First-principles data

We ran r2SCAN+D3(BJ) on tetragonal Ti2SrBaO6 (P4/mmm, No. 123) (remark: doubtful) and found that its direction-averaged hole mass m_h (harmonic mean) is 1.191 m_e.

When trigonal Ge2VSbSe5 (P3m1, No. 156) is calculated with PBE+D2, the net magnetic moment μ is 0.22 μ_B/atom.

We ran DFT-PBE on zinc-blende BeSe (F-43m) (+4.5% shear strain between [110] and [001]) and found that its strain energy is 7.280 meV/atom and its tangential stress is 2.989 GPa.

We ran DFT-r2SCAN on CaF2-type NiSi2 (-0.8% (110) biaxial strain) and found that its electronic DOS in a window of about ±0.2 eV centered on the Fermi energy is 0.265 states/eV per atom and its average electron speed at the Fermi level is 6.576 10⁵ m/s.

We ran DFT-r2SCAN on hexagonal Al6Ni4HfBa (P6/mmm, No. 191) and found that its electronic DOS in a window of about ±0.4 eV centered on the Fermi energy is 0.553 states/eV per atom.

We ran PBE+D3(BJ) on NbMo3S8 (Pmm2) (+4.5% uniaxial strain along [001]) and found that its electronic DOS in a window of about ±0.4 eV centered on the Fermi energy is 0.235 states/eV per atom, its strain energy is 20.57 meV/atom and its uniaxial stress σ (positive in tension) is 8.336 GPa.

We ran DFT-r2SCAN on KTlCl2 (P-3m1) and found that its E_f is -1.67 eV atom⁻¹.

When BaHfO2Cl2 (P4mm) is calculated with DFT-PBEsol, the E_f is -2.70 eV atom⁻¹.